Computed values

When a nearest-neighbor Hf$_{\mathrm{Al}}$–F$_{\mathrm{O}}$ pair in α-Al$_2$O$_3$ in No. 167 (charge +1, spin 1/2, about C1 symmetry, nucleus: O with 3 Al at 1.81 to 1.96 Å and 1 Hf at 2.12 Å, 2.12 Å from the atom with the most spin) is calculated with HSE, the spin-up minus spin-down p occupation in the atom's PAW sphere is 0.024 electrons.
We ran HSE on a nearest-neighbor V$_{\mathrm{O}}$–Y$_{\mathrm{Hf}}$ pair in ferroelectric orthorhombic HfO$_2$ (charge +2, spin 1/2, on the O site with 3 Hf at a mean 2.10 Å, about C1 symmetry, nucleus: O with 2 Hf at 2.11 to 2.13 Å, 1 O at 2.30 Å and 1 Y at 2.34 Å, with the most spin) (remark: the electron may be partly the host's own) and found that its spin-up minus spin-down p occupation in the atom's PAW sphere is 0.489 electrons.